Computed values

r²SCAN gives the Y-Mg-Zn compound Y3Mg2Zn2 (C2/m) a perceptual lightness L* of 76, an a* of 1, a b* coordinate in CIELAB colour space of -1 and a CIELAB chroma of 1.
r2SCAN+U predicts that the silver copper cobalt oxide AgCu3Co4O12 (Im-3) has a magnetic moment of 0.10 μ_B/atom.
r²SCAN predicts that the Cr-Pd-Cu compound Cr2Pd6Cu (Fmmm) has a mean Bader charge on chromium atoms of 0.96 e, a mean Bader charge on palladium atoms of -0.34 e and a mean Bader charge on copper atoms of 0.12 e.
r²SCAN predicts that the Ta-Cr-Pt compound TaCrPt6 (P4/mmm) has a Cr spin moment magnitude (with SOC) of 3.44 Bohr magnetons and a spin contribution to the total magnetic moment with SOC of 3.63 μB per formula unit.